Simulation summary

When a sheet of WSSe is calculated with GFN1-xTB (tight binding) (remark: without LO-TO splitting), the top optical phonon is 411 cm⁻¹.

When a sheet of H2CdO2 (in-plane strain: +1%, biaxial) is calculated with PBEsol+SOC, the theoretical band gap is 2.20 eV.

When tetragonal Sr2NbTiO6 in I4/m, #87 is calculated with DFT-PBE (remark: without LO-TO splitting), the top optical phonon is 751 cm⁻¹.

When Pb4Ge5C in R3m (on the lattice of Sn4Ge5C) is calculated with DFT-PBE, the density of states within about 0.2 eV of the Fermi level is 0.262 states/eV per atom.

We ran PBE+D3(BJ) on tetragonal Ca2CdSnH8 in P4mm, #99 and found that its density is 3.664 g/cm³, its mean distance to the nearest neighbour is 2.058 Å, its lattice constant a is 3.889 Å, its lattice constant c is 9.567 Å and its mean distance from the H site to its first shell of neighbours is 2.224 Å.

We ran DFT-PBE on rhombohedral BaAu4P2 in R-3m, #166 and found that its density is 10.90 g/cm³, its mean distance to the nearest neighbour is 2.674 Å, its lattice constant a is 4.510 Å, its lattice constant c is 25.62 Å and its mean distance from the P site to its 4 nearest neighbours is 2.587 Å.

We ran GLLB-SC on trigonal CdZnS2 in P3m1, #156 (biaxially strained by +4.5% in the (11-20) plane, cell otherwise fixed) and found that its theoretical band gap is 2.20 eV.

When tetragonal SrMgTe2 in P4/mmm, #123 is calculated with MACE-MPA-0 (machine-learned potential), the energy of formation is -1.19 eV per atom.